Calculated properties

With PET-OMat-S (machine-learned potential), we obtain for D022 Ga3Nb (-0.75% (001) biaxial strain) an elastic strain energy of 1.748 meV atom⁻¹ and a mean in-plane stress σ∥ (positive = tensile) of -2.307 GPa.